We ran PBE0-D3(BJ) on the gas-phase reaction MnCp(CO)2(SMe2) → MnCp(CO)2 + Me2S and found that its d(Mn-S) to the leaving ligand in the reactant is 2.244 Å, its cumulative Wiberg-Mayer bond order of the leaving ligand to the remaining fragment is 0.50, its relaxed bond force constant k_relaxed for the bond that dissociates is 139 N/m, its q_Bader(LG), reactant (LG = leaving group) is 0.11 e and its vertical bond dissociation energy, electronic energy only is 177 kJ/mol.
When the reaction O-H* + RuCpEt(CO)2 → O-RuEt(CO)2* + CpH (RuCpEt(CO)2 = dicarbonyl(cyclopentadienyl)(ethyl)ruthenium) on methylated amorphous SiO2 (a model of SiOCH), with 2.8 Si-CH3 and 1.4 OH per nm² (1.45 nm² cell, gas at 10 Pa) is calculated with transition-state theory on HSE06-D3(BJ)//r2SCAN+rVV10 (remark: r2SCAN+rVV10 missed its lab check on sticking probabilities; one patch of a glass that a learned potential made; the slab may have a lower form), the activation energy of the reaction from the adsorbed state, from the local Arrhenius slope at 250 °C is 1.25 eV, the log10 of the first-order rate constant for reaction of the adsorbed species, in s⁻¹, at 250 °C is 0.8, the log10 of the reverse rate constant in s⁻¹ at 250 °C is 10.1 and the log10 of the reactive sticking probability at 250 °C is -11.7.
When an O atom (bonded to 2 Ga and 1 Zn at 1.81 to 1.96 Å) in reduced-density amorphous InGaZnO4 (ρ = 5.24 g cm⁻³) (undefected host, quenched structure no. 6) is calculated with LAK on r2SCAN geometries (remark: such values missed their lab check; a learned potential made the glass), the oxygen-17 quadrupolar coupling C_Q is 5.08 MHz.
We ran RPBE//rev-vdW-DF2 on AlH2 adsorbed on the Al/Co-terminated CoAl(110) surface (remark: the same calculation in rev-vdW-DF2 missed its lab check) and found that its formation energy with respect to solid Al and gas-phase H2 is -1.37 eV.
We ran r2SCAN+rVV10 on BuSH adsorbed on bare Rh(111) (coverage 1.01 per nm², intact) (remark: at best metastable, as a reacted form is lower in r2SCAN+rVV10) and found that its surface deformation energy is 0.16 eV, its ΔE_def of the adsorbate is 0.13 eV, its E_int between the deformed adsorbate and surface is -2.28 eV and its nonlocal vdW term of the adsorption energy is -0.62 eV.
When a Zn atom (bonded to 5 O; 3.55 Å from the defect) at an O vacancy holding one H (charge -1; as H on metal; the missing O was bonded to 3 In and 1 Zn; nearest metals In at 1.9 Å, Zn at 2.3 Å, In at 2.3 Å, In at 2.5 Å and In at 3.7 Å) in In-Ga-Zn oxide (amorphous, 5:1:3 metal atomic ratio) is calculated with HSE06 on r2SCAN geometries (remark: such values missed their lab check; a learned potential made the glass; it may ionize in a larger cell; metals trap two of the electrons, and in HSE06 such forms are almost never as stable as charge +1), the ⁶⁷Zn C_Q is 12.3 MHz.
When Si–O scission by OH⁻(aq) in the SiF3-OGe(OH)3 cluster representing the oxide of SiGe (explicit solvation by 3 further H2O, 1 mol dm⁻³ etchant, by an associative mechanism) is calculated with LC-ωPBE-D3(BJ)/SMD//B3LYP-D4 (remark: this method missed its lab check), the largest free energy barrier at 25 °C measured from the reactants or any preceding minimum is 61.1 kJ/mol and the log₁₀(k_TST/s⁻¹) per bond (25 °C, [etchant] = 1 M) is 2.1.
When the gas-phase dissociative ionization e⁻ + B(OiPr) → B + OiPr⁺ (rearranged) + 2 e⁻ is calculated with PBE0-D3(BJ)//ωB97X-D3(BJ) (remark: not checked against measurements), the thermochemical threshold E_th(0 K) is 11.86 eV.